Task: estimate the r²SCAN+rVV10 result for Tl7Pb15Bi5O in R3m.
Answer: heat of formation -0.04 eV per atom

Q: What does DFT-HSE06 give for Mg2ZnS3 in Cmc21?
A: The calculated minimum direct band gap is 4.19 eV.